| compound | case | theory | remark | 0/-1 trap level above the Si0.75Ge0.25 valence band edge [eV] |
|---|---|---|---|---|
| N on Si's site near the interface of SiO2 on Si0.75Ge0.25(001) strained to Si | 3.8 Å deep in Si0.75Ge0.25, measured from interface 1 | r2SCAN | one site in one model; the same calculation in HSE06 missed its lab check | 0.20 |